{"compound": "C12H32Cl2MgN4O6", "space_group": "P-1", "method": "r2SCAN+rVV10", "elastic stiffness C45 [GPa]": -1.7, "elastic stiffness C46 [GPa]": 0.2, "elastic stiffness C56 [GPa]": 1.5}
{"compound": "C13H14O4", "space_group": "P-1", "method": "r2SCAN+rVV10", "elastic stiffness C45 [GPa]": 3.0, "elastic stiffness C46 [GPa]": 1.5, "elastic stiffness C56 [GPa]": -0.3}
{"compound": "tribarium tungstate", "space_group": "P-1", "method": "r²SCAN", "elastic stiffness C45 [GPa]": 1.3, "elastic stiffness C46 [GPa]": -8.5, "elastic stiffness C56 [GPa]": 5.3}
{"compound": "Cu2ZrTe3", "space_group": "C2/m", "method": "r2SCAN+rVV10", "elastic stiffness C11 [GPa]": 90.8, "elastic stiffness C12 [GPa]": 27.6, "elastic stiffness C13 [GPa]": 27.5, "elastic stiffness C22 [GPa]": 98.3, "elastic stiffness C23 [GPa]": 31.6, "elastic stiffness C33 [GPa]": 83.8}
{"compound": "Sr3Ga3SbSi2O14", "space_group": "P321", "method": "r²SCAN", "elastic stiffness C11 [GPa]": 163, "elastic stiffness C12 [GPa]": 75.3, "elastic stiffness C13 [GPa]": 80.2, "elastic stiffness C33 [GPa]": 210, "elastic stiffness C44 [GPa]": 55.6, "elastic stiffness C14 [GPa]": -4.3}
{"compound": "Ni3Cu", "space_group": "C2/m", "method": "r²SCAN", "elastic stiffness C46 [GPa]": 31.5}
{"compound": "Ba3Pt7Ag2", "space_group": "R-3m", "method": "r²SCAN", "elastic stiffness C11 [GPa]": 178, "elastic stiffness C12 [GPa]": 93.6, "elastic stiffness C13 [GPa]": 82.2, "elastic stiffness C33 [GPa]": 192, "elastic stiffness C44 [GPa]": 36.9, "elastic stiffness C14 [GPa]": 4.2}
{"compound": "AuAsSe", "space_group": "Pca21", "method": "r2SCAN+rVV10", "elastic stiffness C44 [GPa]": 40.7, "elastic stiffness C55 [GPa]": 9.8, "elastic stiffness C66 [GPa]": 5.6}
{"compound": "SrRh6Sn3As", "space_group": "P-6m2", "method": "r²SCAN", "elastic stiffness C11 [GPa]": 235, "elastic stiffness C12 [GPa]": 112, "elastic stiffness C13 [GPa]": 121, "elastic stiffness C33 [GPa]": 216, "elastic stiffness C44 [GPa]": 84.9}
{"compound": "HfTa2Ru", "space_group": "Immm", "method": "r²SCAN", "elastic stiffness C44 [GPa]": 102, "elastic stiffness C55 [GPa]": 87.4, "elastic stiffness C66 [GPa]": 92.0}
{"compound": "EuIrGe3", "space_group": "I4mm", "method": "r²SCAN", "elastic stiffness C11 [GPa]": 176, "elastic stiffness C12 [GPa]": 51.6, "elastic stiffness C13 [GPa]": 72.2, "elastic stiffness C33 [GPa]": 175, "elastic stiffness C44 [GPa]": 43.1, "elastic stiffness C66 [GPa]": 45.4}
{"compound": "MgNb2S4", "space_group": "Pnnm", "method": "r²SCAN", "elastic stiffness C11 [GPa]": 204, "elastic stiffness C12 [GPa]": 47.2, "elastic stiffness C13 [GPa]": 57.9, "elastic stiffness C22 [GPa]": 147, "elastic stiffness C23 [GPa]": 44.6, "elastic stiffness C33 [GPa]": 206}